First-principles data

Ru2B3 (P63/mmc)
functional: r²SCAN
bulk modulus: 316 GPa